Calculated properties

Q: What does r2SCAN+rVV10 give for cobalt aluminum selenide (CoAl2Se4) (Fd-3m)?
A: The volume is 20.6 Å³/atom.

Task: estimate the DFT-r2SCAN result for cesium iron sulfide (CsFe4S8) (P1).
Answer: largest atomic moment 3.14 μB, magnetisation 0.01 T, size of the spin polarisation at Fermi level 6 % and lead of parallel spins over the best other order -268.2 meV per magnetic atom

Task: estimate the r2SCAN+DMFT at 600 K with a fixed double counting, paramagnetic result for iron platinum (Imma) (double counting: fixed, kelvin: 600).
Answer: paramagnet's gap by DMFT 0.0 eV, paramagnet's largest lasting local moment along one axis by DMFT 2.54 μB and largest instantaneous local moment along one axis by DMFT 2.79 μB
Experiment gives FePt (P4/mmm) a band gap of 0 eV (metallic, no gap).

Q: What does r2SCAN+rVV10 give for titanium telluride (Ti2Te3) (R-3c)?
A: The largest atomic moment is 0.95 μB, the magnetisation is 0.18 T, the size of the spin polarisation at Fermi level is 97 % and the lead of parallel spins over the best other order is 31 meV per magnetic atom.

Task: estimate the DFT-r2SCAN result for AlGaInMnO6 (P31m).
Answer: shear modulus 80 GPa and Young's modulus 211 GPa

Q: What does DFT-r2SCAN give for CrRu3Ga2 intermetallic (P-3m1)?
A: The density is 10.17 g/cm³, the energy above competing phases is 2 meV/atom, the cohesive energy is 4.93 eV/atom and the states at Fermi level is 0.62 per eV per atom.

Task: estimate the DFT-r2SCAN result for Th2Co2In (P4/mbm).
Answer: shear modulus 33 GPa and Young's modulus 90 GPa

Q: What does r2SCAN+rVV10 give for iridium(VI) oxide (R-3c)?
A: The formation energy is -0.65 eV/atom.

Q: What does DFT-r2SCAN give for IrN2 (Pa-3)?
A: The volume is 9.3 Å³/atom.

Task: estimate the r2SCAN+rVV10 result for Zr2Te3F2 (P2_1).
Answer: formation energy -2.10 eV/atom

Q: What does HSE06 fit to orders, Monte Carlo give for barium magnesium iron oxide (BaMgFe4O8) (P-31m) (transition: Néel)?
A: The Néel temperature by the fit to orders in HSE06 is 648 K.

Task: estimate the DFT-r2SCAN result for Mo3VNa2K2O12 (P4mm).
Answer: formation energy -2.26 eV/atom